DFT results

According to OFR2, MgAu7Al2 in Fmmm has a density of states within about 0.4 eV of the Fermi level of 0.292 states/eV per atom. According to DFT (PBEsol), V substituting for Mn in MnFePtNi5 in Pmmm (1 in 4) has a density of states within about 0.4 eV of the Fermi level of 0.886 states/eV per atom, a spin polarisation near the Fermi level of -20.94 %, a net spin moment of the cell of 33.31 μB and a largest spin moment on one atom of 3.383 μB. According to DFT (r2SCAN), SrAg2Si2 in Fmmm has a density of states within about 0.4 eV of the Fermi level of 0.292 states/eV per atom. According to r²SCAN+rVV10, a gold-for-copper substitution in Ti2CuH2 in I4/mmm (1 in every 5 substituted) has a density of states within about 0.4 eV of the Fermi level of 0.716 states/eV per atom. According to DFT (r2SCAN), a platinum-for-cobalt substitution (next to 6 Al and 6 Co) in Co2Cu5Al5 in P3m1 (Pt doping level: 25%) has a density of states within about 0.4 eV of the Fermi level of 0.379 states/eV per atom and a spin polarisation near the Fermi level of -13.42 %. At the DFT (r2SCAN) level, neutral antisite platinum on the zinc sublattice in PtPd9Zn2 in P4/mmm (48 atoms/cell) shows a density of states within about 0.4 eV of the Fermi level of 1.108 states/eV per atom. At the optB86b-vdW level, LaCu3 in P63/mmc shows a density of states within about 0.4 eV of the Fermi level of 0.604 states/eV per atom. At the DFT (LDA) level, Si substituting for Ge in CaNiAgGe in P4/nmm (1 in 8) shows a density of states within about 0.4 eV of the Fermi level of 0.595 states/eV per atom.